DFT results

[r2SCAN+rVV10] anatase TiO2 co-doped with 2 Ga and 1 W on Ti sites per 16 formula units, most stable configuration found, cell and ions fully relaxed, P-4m2 symmetry, ideal anatase axes (a ≤ b) (remark: not checked against measurements): cell length a = 3.773 Å, b-axis lattice constant = 3.773 Å, lattice parameter c = 9.594 Å, V/Z = 34.14 Å^3
[ωB97M-V//ωB97X-D3(BJ)] gas-phase ion-pair formation e⁻ + Zr(MeCp)2Me → Zr(MeCp)Me⁺ + MeCp⁻ + e⁻ (remark: not checked against measurements): thermochemical threshold Eth(0 K) = 8.76 eV
[r2SCAN with HSE06 band edges] t-ZrO2, Al-for-Zr substitution (remark: this method missed its lab check on levels): zero-phonon energy for electron capture at a centre of charge 0 = 4.70 eV, reorganization energy for electron capture by the q = 0 defect = 1.78 eV, mean phonon energy ħω for electron capture at q = 0 = 51 meV, lower bound on the electron–phonon coupling strength (Huang–Rhys S) for electron capture at defect charge 0 = 35.1, classical electron capture barrier ΔEb (initial charge 0) = 1.19 eV, emission FWHM at 300 K for electron capture in charge state 0 = 0.82 eV
[HSE06 + Boltzmann transport with a constant mean free path] TaIrSi in Pnma, r²SCAN meta-GGA geometry, axes labelled c, a, b from longest to shortest (remark: not checked against measurements): three-axis average of the transverse orbital MR at a field-mean free path product of 100 T nm = 2.0 %, three-axis average of the transverse orbital MR at a field-mean free path product of 1000 T nm = 69 %, ordinary (orbital) longitudinal magnetoresistance averaged over three axes at a field–mean-free-path product of 100 T nm = 0.94 %, ordinary (orbital) longitudinal magnetoresistance averaged over three axes at a field–mean-free-path product of 1000 T nm = 20 %